With r²SCAN, we obtain for monoclinic Ag$_{3}$Cl$_{2}$F$_{3}$ (Cm, monoclinic) a worst-axis ρ$_{0λ}$ of 257 ×10⁻¹⁶ Ω m² and a degree of transport spin polarisation of 10 %.
Calculations on orthorhombic SrCaRh$_{2}$In$_{4}$ (Amm2, orthorhombic) with r²SCAN yield a worst-axis ρ$_{0λ}$ of 27.6 ×10⁻¹⁶ Ω m².
Calculations on tetragonal BaCaZn$_{2}$ (P4/mmm, tetragonal) with r²SCAN yield a worst-axis ρ$_{0λ}$ of 17.3 ×10⁻¹⁶ Ω m².
Calculations on orthorhombic Pt$_{5}$Al$_{2}$Ge (Pbam, orthorhombic) with r²SCAN yield a worst-axis ρ$_{0λ}$ of 18.7 ×10⁻¹⁶ Ω m².
With r²SCAN, we obtain for hexagonal Mg$_{4}$PdPtSi$_{2}$ (P$\bar{6}$m2, hexagonal) a worst-axis ρ$_{0λ}$ of 50.9 ×10⁻¹⁶ Ω m².
Calculations on tetragonal Ca$_{5}$Zn$_{4}$Sn (P4/mmm, tetragonal) with r²SCAN yield a worst-axis ρ$_{0λ}$ of 20.3 ×10⁻¹⁶ Ω m².
Calculations on tetragonal Ba$_{4}$Bi$_{2}$N (I4/mmm, tetragonal) with r2SCAN+rVV10 yield a worst-axis ρ$_{0λ}$ of 243 ×10⁻¹⁶ Ω m² and a degree of transport spin polarisation of -66 %.
Calculations on Y6RhS4 (Cmcm) with r²SCAN yield a worst-axis ρ$_{0λ}$ of 53.3 ×10⁻¹⁶ Ω m² and a degree of transport spin polarisation of -2 %.